1. intermediate of the gas-phase oxidative addition RhCp + PH3 → RhH(PH2)Cp, 2S + 1 = 3, old and new bonds coexisting: ωB97X-D3(BJ) entropy change from the isolated reactants at 298 K and 1 bar -130.1 J/(mol K), Hirshfeld charge of the first reactant fragment 0.04 e, excess of spin-up over spin-down electrons on the first reactant's atoms 1.69
2. intermediate of the gas-phase ligand exchange Co(acac)2 + AlH(CH3)2 → CoH(acac) + Al(acac)(CH3)2, quartet, with both the old and the new bonds; acac: acetylacetonate: ωB97X-D3(BJ) entropy change from the isolated reactants at 298 K and 1 bar -168.3 J/(mol K), Co–Al distance for the extra bond between the two reactants 2.75 angstrom, MBO of the extra Co–Al bond between the two reactants 0.23, Hirshfeld charge of the first reactant fragment 0.11 e, excess of spin-up over spin-down electrons on the first reactant's atoms 2.92
3. product complex in the MoF₄ + SiCl₃F abstraction channel of the gas-phase MoF₅ + SiCl₃ reaction, S = 1: ωB97X-D3(BJ) entropy change from the isolated reactants at 298 K and 1 bar -158.1 J/(mol K), Hirshfeld charge of the first reactant fragment -0.28 e, excess of spin-up over spin-down electrons on the first reactant's atoms 1.99
4. post-reaction complex of the ligand exchange MoF₆ + GeH₄ → MoHF₅ + GeH₃F in the gas phase, spin singlet: ωB97X-D3(BJ) entropy change from the isolated reactants at 298 K and 1 bar -113.9 J/(mol K), Hirshfeld charge of the first reactant fragment -0.30 e
5. product complex of the gas-phase protolysis Ta((CH3)3CN)(N(CH3)2)3 + HI → Ta((CH3)3CN)(N(CH3)2)2I + HN(CH3)2, spin singlet: ωB97X-D3(BJ) entropy change from the isolated reactants at 298 K and 1 bar -155.8 J/(mol K), Hirshfeld charge of the first reactant fragment 0.15 e
6. product complex of the gas-phase abstraction Ir(Me-amd)(CO)2 + OH → Ir(CH3NC(CH3)NCH2)(CO)2 + H2O, doublet; Me-amd: N,N'-dimethylacetamidinate: ωB97X-D3(BJ) entropy change from the isolated reactants at 298 K and 1 bar -115.4 J/(mol K), Hirshfeld charge of the first reactant fragment 0.16 e, excess of spin-up over spin-down electrons on the first reactant's atoms 1.00
7. reactant complex of the gas-phase oxidative addition Cu(hfac) + CH3CH2I → Cu(C2H5)(hfac)I, singlet; hfac: hexafluoroacetylacetonate: ωB97X-D3(BJ) entropy change from the isolated reactants at 298 K and 1 bar -158.1 J/(mol K), Hirshfeld charge of the first reactant fragment -0.21 e
8. intermediate of the gas-phase protolysis RuCp2 + PH3 → Ru(PH2)Cp + CpH, singlet, whose only reacting bonds are the old Ru-C and the new Ru-P, off the path: ωB97X-D3(BJ) entropy change from the isolated reactants at 298 K and 1 bar -129.2 J/(mol K), Ru–H distance for the extra bond between the two reactants 1.56 angstrom, MBO of the extra Ru–H bond between the two reactants 0.81, Hirshfeld charge of the first reactant fragment 0.25 e
9. the product complex of the gas-phase ligand exchange RhCl(PF3)2 + Al(C2H5)3 → Rh(C2H5)(PF3)2 + Al(C2H5)2Cl, singlet: ωB97X-D3(BJ) entropy change from the isolated reactants at 298 K and 1 bar -207.7 J/(mol K), Rh–Al distance for the extra bond between the two reactants 2.34 angstrom, MBO of the extra Rh–Al bond between the two reactants 0.67, Rh–C distance for the extra bond between the two reactants 2.28 angstrom, MBO of the extra Rh–C bond between the two reactants 0.49, Hirshfeld charge of the first reactant fragment -0.03 e
10. post-reaction complex of the ligand exchange NiHCl + AlH₃ → NiH₂ + AlH₂Cl in the gas phase, S = 1: ωB97X-D3(BJ) entropy change from the isolated reactants at 298 K and 1 bar -142.8 J/(mol K), Ni–Al distance for the extra bond between the two reactants 2.42 angstrom, MBO of the extra Ni–Al bond between the two reactants 0.46, Ni–H distance for the extra bond between the two reactants 1.66 angstrom, MBO of the extra Ni–H bond between the two reactants 0.46, Hirshfeld charge of the first reactant fragment -0.07 e
11. the product complex of the gas-phase ligand exchange IrCl3 + SiH2Cl2 → IrHCl2 + SiHCl3, triplet: ωB97X-D3(BJ) entropy change from the isolated reactants at 298 K and 1 bar -164.7 J/(mol K), Ir–Cl distance for the extra bond between the two reactants 2.73 angstrom, MBO of the extra Ir–Cl bond between the two reactants 0.19, Hirshfeld charge of the first reactant fragment -0.25 e, excess of spin-up over spin-down electrons on the first reactant's atoms 1.89
12. post-reaction complex of the ligand exchange SnCl₂ + Ga(CH₃)₃ → Sn(CH₃)Cl + Ga(CH₃)₂Cl in the gas phase, spin singlet: ωB97X-D3(BJ) entropy change from the isolated reactants at 298 K and 1 bar -170.9 J/(mol K), Cl–Ga distance for the extra bond between the two reactants 2.37 angstrom, MBO of the extra Cl–Ga bond between the two reactants 0.52, Hirshfeld charge of the first reactant fragment 0.01 e
13. product complex of the gas-phase ligand exchange Nb(N(CH3)2)5 + Si2H6 → NbH(N(CH3)2)4 + CH3N(CH3)SiH2SiH3, spin singlet: ωB97X-D3(BJ) entropy change from the isolated reactants at 298 K and 1 bar -200.3 J/(mol K), Hirshfeld charge of the first reactant fragment 0.10 e
14. the product complex of the gas-phase ligand exchange ZrF4 + TiCl4 → ZrClF3 + TiCl3F, singlet: ωB97X-D3(BJ) entropy change from the isolated reactants at 298 K and 1 bar -142.7 J/(mol K), F–Ti distance for the extra bond between the two reactants 2.13 angstrom, MBO of the extra F–Ti bond between the two reactants 0.31, Hirshfeld charge of the first reactant fragment -0.02 e
15. pre-reaction complex of the gas-phase protolysis TiF₄ + CH₃SH → Ti(CH₃S)F₃ + HF, spin singlet: ωB97X-D3(BJ) entropy change from the isolated reactants at 298 K and 1 bar -135.7 J/(mol K), Hirshfeld charge of the first reactant fragment -0.25 e
16. an intermediate of the gas-phase ligand exchange Ir(acac)(cod) + AlI3 → Ir(cod)I + Al(acac)I2, singlet, with both the old and the new bonds; acac: acetylacetonate, cod: 1,5-cyclooctadiene: ωB97X-D3(BJ) entropy change from the isolated reactants at 298 K and 1 bar -184.4 J/(mol K), Hirshfeld charge of the first reactant fragment 0.11 e